Computed values

## AgAuBr3Cl (C2)
r2SCAN+rVV10 results
ρ_calc: 6.00 g/cm³
decomposition energy (negative if stable): -1 meV per atom
E_coh: 2.49 eV per atom

## NaBaCoC2 (P3m1)
r²SCAN results
ρ_calc: 3.90 g/cm³
decomposition energy (negative if stable): 117 meV per atom
E_coh: 4.57 eV per atom
DOS at EF: 0.10 per eV per atom

## L12 Pt3Ag (Pm-3m)
r²SCAN results
ρ_calc: 18.42 g/cm³
decomposition energy (negative if stable): 44 meV per atom
E_coh: 4.97 eV per atom
DOS at EF: 0.81 per eV per atom

## Sr2MoO5 (Cmcm), nonmagnetic calculation
GGA-PBE results
ρ_calc: 4.33 g/cm³
E_coh: 5.66 eV per atom

## U2ZrB4H2 (R-3m)
GGA-PBE results
ρ_calc: 10.77 g/cm³
decomposition energy (negative if stable): 52 meV per atom
E_coh: 5.93 eV per atom
DOS at EF: 0.60 per eV per atom

## RbBaMg3As3 (P4/nmm)
r2SCAN+rVV10 results
ρ_calc: 4.09 g/cm³
decomposition energy (negative if stable): 31 meV per atom
E_coh: 3.21 eV per atom

## MoCr2C2 (Pnma)
GGA-PBE results
ρ_calc: 7.81 g/cm³
decomposition energy (negative if stable): 32 meV per atom
E_coh: 6.14 eV per atom
DOS at EF: 0.55 per eV per atom

## Mn4FeCo10Ge5 (I4/m)
r²SCAN results
ρ_calc: 8.87 g/cm³
decomposition energy (negative if stable): -9 meV per atom
E_coh: 4.48 eV per atom
DOS at EF: 0.25 per eV per atom

## PbNi2F6 (Fm-3m)
r2SCAN+U results
ρ_calc: 5.91 g/cm³
decomposition energy (negative if stable): 60 meV per atom

## CuSiO2F2 (Imma)
r2SCAN+rVV10 results
ρ_calc: 3.70 g/cm³
decomposition energy (negative if stable): 29 meV per atom
E_coh: 5.16 eV per atom

## V8AlSn (R-3m)
GGA-PBE results
ρ_calc: 6.38 g/cm³
decomposition energy (negative if stable): 19 meV per atom
E_coh: 5.03 eV per atom
DOS at EF: 1.07 per eV per atom

## CdZn2Se3 (Cmc21)
r2SCAN+rVV10 results
ρ_calc: 5.48 g/cm³
decomposition energy (negative if stable): 4 meV per atom
E_coh: 2.92 eV per atom